Q: What does transition-state theory on HSE06-D3(BJ)//r²SCAN+rVV10 give for the reaction [C2F3O2]* + Ru(EtCp)2 → EtCp* + [C2F3O2]Ru(EtCp) (Ru(EtCp)2 = bis(ethylcyclopentadienyl)ruthenium) at a full inhibitor layer of CF3COOH (bound by CF3COOH + OH* → C2O2F3* + H2O; 3.4 per nm²), less one molecule per cell, on a-SiO$_{2}$ (4.1 OH/nm²) (1.45 nm² cell, gas at 10 Pa) (remark: not checked against measurements; a higher saddle may lie on the way; from a constrained structure, not a true saddle; one patch of a glass that a learned potential made; the by-product is still bonded; the separated products may be too high; the slab has a lower form; with estimated vibrations)?
A: The log10(r$_{net}$ / s⁻¹) per site at 150 °C, competing reactions neglected is -29.1, the log10(r$_{net}$ / s⁻¹) per site at 250 °C, competing reactions neglected is -23.4 and the log10(r$_{net}$ / s⁻¹) per site at 350 °C, competing reactions neglected is -20.0.